Task: estimate the r2SCAN+D3(BJ) result for a 2D sheet of monoclinic Hf2 S4 Se2 Zr1 [C2/m, No. 12] (layer count 1).
Answer: directional harmonic mean hole mass ⟨1/mh*⟩⁻¹ 0.241 m_e

Task: estimate the PBE+D3 result for triclinic As5 O12 Sb3 [P1, No. 1].
Answer: directional harmonic mean hole mass ⟨1/mh*⟩⁻¹ 2.857 m_e

Task: estimate the PBEsol+D3(BJ) result for a 2D sheet of monoclinic Ga4 S3 Se1 [Cm, No. 8] (layer count 1).
Answer: directional harmonic mean hole mass ⟨1/mh*⟩⁻¹ 4.243 m_e

Task: estimate the PW91 result for trigonal Cd1 Cs3 F9 Pb2 [P-3m1, No. 164].
Answer: directional harmonic mean hole mass ⟨1/mh*⟩⁻¹ 1.169 m_e and ΔH_mix relative to CsPbF3 (Pm-3m) and CsCdF3 (Pm-3m) -1.670 meV/atom

Task: estimate the PBE result for monoclinic Mg3 Pb1 Se6 Sn2 [C2/m, No. 12].
Answer: directional harmonic mean hole mass ⟨1/mh*⟩⁻¹ 0.231 m_e, modulus of rigidity (Hill average) 28.27 GPa, Hill-averaged Young's modulus 72.23 GPa, frequency of the highest optical mode at Γ in the computed cell 216.8 cm-1, ΔH_mix relative to PbMgSe2 (R-3m) and SnMgSe2 (R-3m) 0.610 meV/atom and νH 0.277

Q: What does LDA give for a sheet of MnP2SnSe6?
A: The directional harmonic mean hole mass ⟨1/mh*⟩⁻¹ is 0.747 m_e and the maximum site-projected spin moment is 3.974 μ_B.

Task: estimate the LDA result for monoclinic Hf1 S1 Se1 [P2/m, No. 10].
Answer: directional harmonic mean hole mass ⟨1/mh*⟩⁻¹ 0.250 m_e

Q: What does r2SCAN give for tetragonal Al1 Br1 N2 Sn1 [I-4m2, No. 119] (remark: doubtful)?
A: The directional harmonic mean hole mass ⟨1/mh*⟩⁻¹ is 0.992 m_e.

Q: What does r2SCAN+D3(BJ) give for a 2D sheet of 4H-cadmium(II) iodide [P63mc, No. 186] (N = 3 layers)?
A: The directional harmonic mean hole mass ⟨1/mh*⟩⁻¹ is 0.763 m_e.

Q: What does rVV10 give for monoclinic Mo1 S1 Te3 W1 [C2/m, No. 12]?
A: The directional harmonic mean hole mass ⟨1/mh*⟩⁻¹ is 1.549 m_e.

Q: What does RPBE give for TlGaSe2 [I4/mcm]?
A: The directional harmonic mean hole mass ⟨1/mh*⟩⁻¹ is 0.694 m_e.

Q: What does PBE+D3(BJ) give for Ti2CO2 [I-4m2]?
A: The directional harmonic mean hole mass ⟨1/mh*⟩⁻¹ is 2.808 m_e.

Task: estimate the MS2 result for AgSbS3 [C2/m] (remark: doubtful).
Answer: directional harmonic mean hole mass ⟨1/mh*⟩⁻¹ 2.764 m_e

Task: estimate the PBE+D3 result for rhombohedral Al4 Ga1 P2 Sb3 [R3m, No. 160].
Answer: directional harmonic mean hole mass ⟨1/mh*⟩⁻¹ 0.195 m_e

Task: estimate the rev-vdW-DF2 result for a 2D sheet of monoclinic Mo4 S1 Se7 [Cm, No. 8] (N = 2 layers).
Answer: directional harmonic mean hole mass ⟨1/mh*⟩⁻¹ 1.487 m_e

Task: estimate the LDA result for 3R-MoSSe.
Answer: directional harmonic mean hole mass ⟨1/mh*⟩⁻¹ 0.751 m_e

Q: What does LDA give for trigonal Ge2 S3 Sc2 Se2 [P3m1, No. 156]?
A: The directional harmonic mean hole mass ⟨1/mh*⟩⁻¹ is 0.611 m_e, the modulus of rigidity (Hill average) is 28.00 GPa, the Hill-averaged Young's modulus is 70.73 GPa and the frequency of the highest optical mode at Γ in the computed cell is 340.2 cm-1.

Q: What does r2SCAN give for Ga3AlInAsSb4 [Cm]?
A: The directional harmonic mean hole mass ⟨1/mh*⟩⁻¹ is 0.087 m_e and the ΔH_mix relative to Ga3Al2AsSb4 (Cm) and Ga3In2AsSb4 (Cm) is 0.996 meV/atom.

Q: What does PBEsol give for monoclinic Cd1 O6 Se2 Zn1 [P21/c, No. 14]?
A: The directional harmonic mean hole mass ⟨1/mh*⟩⁻¹ is 2.399 m_e and the ΔH_mix relative to CdSeO3 (Pnma) and ZnSeO3 (Pnma) is 1.870 meV/atom.

Task: estimate the GFN1-xTB (tight binding) result for a 2D sheet of S3 Se1 Zr2.
Answer: directional harmonic mean hole mass ⟨1/mh*⟩⁻¹ 0.566 m_e

Q: What does LDA give for triclinic Ge1 Hf1 O8 Sn2 [P-1, No. 2]?
A: The directional harmonic mean hole mass ⟨1/mh*⟩⁻¹ is 1.534 m_e and the ΔH_mix relative to HfSn3O8 (C2/m) and HfGe3O8 (C2/m) is 15.43 meV/atom.

Task: estimate the PBEsol result for tetragonal O4 Si1 Sn1 [I41md, No. 109].
Answer: directional harmonic mean hole mass ⟨1/mh*⟩⁻¹ 1.370 m_e

Task: estimate the RPBE result for SnWO5 [Pmc21] (remark: doubtful).
Answer: directional harmonic mean hole mass ⟨1/mh*⟩⁻¹ 3.176 m_e

Q: What does r2SCAN+rVV10 give for rhombohedral Bi2 Ge1 Te4 [R3m, No. 160]?
A: The directional harmonic mean hole mass ⟨1/mh*⟩⁻¹ is 0.394 m_e.